r2SCAN+D3(BJ) gives NbWMo2Se8 (space group Pmm2) a lattice constant a of 3.343 Å, a lattice constant b of 12.88 Å, a lattice constant c of 5.792 Å, a density of 7.324 g/cm³ and a mean distance to the nearest neighbour of 2.535 Å.